Calculated properties

crystal	space group	case	functional	remark	result
V2HfTa2C5	Immm	(010) facet, t_film = 4.4 Å	GGA-PBE	-	D(E) averaged from about 0.2 eV below to about 0.2 eV above EF 0.356 states/eV per atom
Mg5Ge	R32	(10-10) facet, t_film = 6.3 Å	GGA-PBEsol	-	calculated electronic band gap 0.0 eV
Ga3NPAs	P3m1	-	vdW-DF-cx	-	D(E) averaged from about 0.4 eV below to about 0.4 eV above EF 0.082 states/eV per atom
Zr2Ti2Te5Se3	-	2D slab	GGA-PBE	doubtful	workfunction 5.0 eV